First-principles data

* Si6C3SnGe2 (Fmm2, no. 42): GGA-PBEsol enthalpy of mixing ΔH_mix from the Fmm2 end members Si2CSn and Si2CGe -1.208 meV atom⁻¹